tetragonal Tl$_2$MnSnTe$_4$ (space group I$\bar{4}$2m), (1 0 0) facet, 8.4 Å thick film | MACE-MPA-0 (machine-learned potential) (remark: not the ground state) | surface energy 0.1 J/m²